[r2SCAN meta-GGA] Ta3Be2 (space group P4/mbm) (remark: not checked against measurements): S_F, summed over both spins = 32.2 Å⁻², average Fermi velocity = 4.42 ×10⁵ m/s, DOS at E_F = 0.698 states/(eV atom)
[r2SCAN+rVV10] OH-terminated amorphous SiO2 (4.1 OH nm⁻²), reaction [C4H7O2]* + HfCl4 → Cl* + [C4H7O2]HfCl3 at a full inhibitor layer of butanoic acid (bound by nPrCOOH + OH* → C4H7O2* + H2O; 3.4 per nm²), less one molecule per cell,, lateral cell area: 1.45 nm² (remark: an unconfirmed saddle; one patch of a glass that a learned potential made; the slab has a lower form): Bader partial charge on the reacting Si atom in the transition-state structure = 3.30 e, Bader partial charge on the reacting O atom in the transition-state structure = -1.28 e, Bader partial charge on the reacting Hf atom in the transition-state structure = 2.56 e, Bader partial charge on the reacting Cl atom in the transition-state structure = -0.68 e
[scalar-relativistic LDA] an isolated pair of neutral S and Rh atoms, lowest electronic state found, classical scattering by the repulsive part of the potential, by centre-of-mass energy (remark: not checked against measurements): transport cross-section σ_tr at E = 100 eV = 3.56 Å², transport cross-section σ_tr at E = 300 eV = 2.30 Å², transport cross-section σ_tr at E = 1000 eV = 1.21 Å², transport cross-section σ_tr at E = 3000 eV = 0.587 Å²
[r2SCAN+rVV10] GeH4/AlN(0001) with NH2 and NH3 on the top-layer Al atoms in a 3:1 ratio, non-dissociative adsorption, θ = 1.00 nm⁻² (remark: not checked against measurements; the slab has an unscreened polarization field): E_ad (negative values indicate attraction to the surface) = -0.22 eV
[HSE06 (relaxed in HSE06)] a-In-Zn-O (In:Zn = 5:1) containing an O_i defect, at a site where it rests at charge 0 as a peroxide ion, with O bonded to Zn at 2.05 Å, In at 2.30 Å, In at 2.37 Å, and O bonded to In at 2.12 Å, In at 2.23 Å, In at 2.39 Å (remark: a learned potential made the glass; not checked against measurements, and a related check on crystals missed; one site in one model; includes a lasting rearrangement of the glass): effective U parameter (correlation energy) = 0.64 eV
[r2SCAN+rVV10] zinc blende Al0.67Sc0.33N with Ca on 6.25% of the cation sites and compensating vacancies on 2.08% of the N sites, stress-free, one quasi-random Al29Sc16Ca3N47 cell: CN_eff(N) = 3.7, mean bond length of nitrogen atoms = 1.956 Å
[LAK on r2SCAN geometries] amorphous 1:1:2 indium-gallium-zinc oxide, Zn atom (bonded to 4 O; 2.75 Å from the defect) at interstitial H (charge +1; as a hydroxyl; nearest metals In at 2.5 Å, Zn at 2.5 Å, In at 2.7 Å, In at 2.7 Å and Zn at 2.7 Å) (remark: such values missed their lab check; a learned potential made the glass): C_Q(⁶⁷Zn) = -22.5 MHz
[rev-vdW-DF2//r2SCAN+rVV10] fluorinated α-Al2O3(0001), with 15.3 F per nm², ligand transfer F* + AlCl3 → Cl* + AlFCl2, which hands Cl to a top Al atom (originally bonded to 3 O and 3 F), 1.37 nm² cell (remark: r2SCAN+rVV10 missed its lab check on barriers; a surface atom is also pulled from its site): activation energy E_a, referenced to the adsorbed state = 1.45 eV, transition-state energy relative to the separated reactants = 1.14 eV, reverse barrier height referenced to the adsorbed products = 0.38 eV